Simulation summary

We ran r2SCAN on a Si dangling bond (backed by three Si, a model of the Pb1 centre) with Al in place of the Si near the interface of SiO$_2$ on a Si(001) substrate (0.7 Å into the Si from interface 2) (remark: one site in one model; shallow levels aren't counted) and found that its charge state of lowest formation energy over the whole Si band gap is 0.00 e.